Calculated properties

When an O atom (neighbours Zn at 1.95 Å (which has 4 O), Ga at 2.15 Å (5 O), In at 2.18 Å (6 O), In at 2.24 Å (6 O); 3.5 Å from the defect) at an O vacancy (charge 0; the missing O was bonded to 2 Ga and 1 Zn; nearest metals Ga at 1.3 Å, Zn at 1.9 Å, Ga at 2.7 Å, Zn at 2.8 Å and In at 3.4 Å) in a-InGaZnO (In:Ga:Zn = 2:1:2) is calculated with r2SCAN ΔSCF (remark: not checked against measurements; a learned potential made the glass; includes a lasting rearrangement of the glass), the O 1s core-level shift (CLS) from the mean O binding energy in the pristine film is -0.03 eV.
We ran RPBE + harmonic transition-state theory on He interstitial migration in Co (No. 225) (ferromagnetic phase) (remark: not checked against measurements; most of the impurity would be trapped at vacancies, so a measured diffusivity would be lower) and found that its log₁₀ D (D in m²/s) at 100 °C is -9.8, its log₁₀ D (D in m²/s) at 400 °C is -8.2, its log₁₀ D (D in m²/s) at 800 °C is -7.5, its Arrhenius activation energy E$_a$ of diffusion at 400 °C is 0.25 eV and its base-10 logarithm of the Arrhenius prefactor for diffusion in m²/s at 400 °C is -6.3.